Within r²SCAN, Ba2PtCu6Ga in R-3m is found to have a modulus of the copper nuclear quadrupole coupling e²Qq/h of 30.3 MHz, a highest ν_NQR(Cu) of 15.7 MHz, a principal EFG component V_zz at the Ga site of 7.32 ×10²¹ V/m², an EFG asymmetry parameter η at the Ga site of 0.00, a modulus of the gallium nuclear quadrupole coupling e²Qq/h of 30.3 MHz and a highest ν_NQR(Ga) of 15.1 MHz. Hg2Co2O2(SO4)2·H2O in Pbcm was studied in r2SCAN+U, where its modulus of the hydrogen nuclear quadrupole coupling e²Qq/h equals 0.200 MHz, its highest ν_NQR(H) equals 0.155 MHz, its principal EFG component V_zz at the S site equals -1.18 ×10²¹ V/m², its EFG asymmetry parameter η at the S site equals 0.92, its modulus of the sulfur nuclear quadrupole coupling e²Qq/h equals 1.97 MHz and its highest ν_NQR(S) equals 1.12 MHz. Within r²SCAN, Au8In2Ge in Immm is found to have a modulus of the germanium nuclear quadrupole coupling e²Qq/h of 24.6 MHz and a highest ν_NQR(Ge) of 4.10 MHz. Within r²SCAN, KReF6 in R-3m is found to have a modulus of the rhenium nuclear quadrupole coupling e²Qq/h of 1517 MHz, a highest ν_NQR(Re) of 425 MHz, a principal EFG component V_zz at the F site of 10.0 ×10²¹ V/m² and an EFG asymmetry parameter η at the F site of 0.38. Within r2SCAN+U, BiMn3O8 in P4332 is found to have a modulus of the manganese nuclear quadrupole coupling e²Qq/h of 13.9 MHz and a highest ν_NQR(Mn) of 4.13 MHz. Within r²SCAN, MgTaSn in P4/nmm is found to have a modulus of the tantalum nuclear quadrupole coupling e²Qq/h of 1099 MHz, a highest ν_NQR(Ta) of 235 MHz, a principal EFG component V_zz at the Sn site of -5.40 ×10²¹ V/m² and an EFG asymmetry parameter η at the Sn site of 0.00. Within r2SCAN+rVV10, C18H20MnN4O6S2 in P-1 is found to have a modulus of the sulfur nuclear quadrupole coupling e²Qq/h of 33.9 MHz and a highest ν_NQR(S) of 16.9 MHz. Within r2SCAN+U, Ba2Cu2F7 in P-1 is found to have a modulus of the copper nuclear quadrupole coupling e²Qq/h of 13.2 MHz and a highest ν_NQR(Cu) of 6.87 MHz.